Calculated properties

| formula | space group | system | method | density of states within about 0.4 eV of the Fermi energy [states/eV per atom] |
|---|---|---|---|---|
| AgInMg₁₄ | P4/mmm | neutral V_Mg defect (site 2 of 5), 32-atom cell | HSEsol | 0.392 |
| BPt₂Rh₄Sc₂ | I4/mmm | - | DFT-HSE06 | 0.526 |